Calculated properties

[PBEsol] PdNi3Ge2 in No. 156: crystal density = 9.508 g/cc, avg. NN distance r_NN = 2.399 Å, cell parameter a = 4.010 Å, unit cell dimension c = 10.73 Å, first-shell ⟨d⟩ at the Pd site = 2.622 Å
[r²SCAN] Cd4PbS5 in No. 160: crystal density = 4.993 g/cc, avg. NN distance r_NN = 2.573 Å, cell parameter a = 4.186 Å, unit cell dimension c = 53.72 Å, average distance from the Pb site to its 4 nearest neighbors = 2.839 Å